First-principles data

r2SCAN + harmonic transition-state theory gives I_i diffusion in TaC (No. 225) (I_C at rest (C ejected), p(I2) = 1 bar, infinite dilution, compound formation suppressed) (remark: not checked against measurements; the small cell strains the interstitial, raising its energy; the small cell strains the saddle, raising its energy; a lower path may have been missed) a log₁₀[Φ/(atoms m⁻¹ s⁻¹)] at 100 °C of -246.9, a log₁₀[Φ/(atoms m⁻¹ s⁻¹)] at 400 °C of -129.1 and a log₁₀[Φ/(atoms m⁻¹ s⁻¹)] at 800 °C of -74.5.